DFT results

near-interfacial O_i defect in an a-HfO₂/a-InGaZn₄O₇ stack, within amorphous InGaZn₄O₇, 4.0 Å off interface 2, attached to 1 O in charge state q = +2, to 4 Zn in charge state q = -2; HISS (remark: one site in one model; shallow levels aren't counted); stable charge state at the a-InGaZn₄O₇ VBM: 2 e; most stable charge state when E_F lies at the CBM of a-InGaZn₄O₇: -2 e